DFT results

KYIn2Br6 (R3), neutral Y-on-In antisite (site 2 of 2), 30-atom cell
functional: DFT (LDA)
remark: doubtful: the moment doesn't fit the electron count, so bands are partly filled on this k-mesh
calculated widest gap near the Fermi level: 2.235 eV
calculated gap between filled and empty levels: 0.000 eV

trigonal Sr₃TaTi₂O₉ (P3̄m1, trigonal), neutral Sr vacancy (V_{Sr}) (site 2 of 2), 30-atom cell, μ_i = μ_i(pure element)
functional: DFT-HSE06
remark: doubtful: it includes the strain energy of another functional's geometry
defect formation energy: 2.85 eV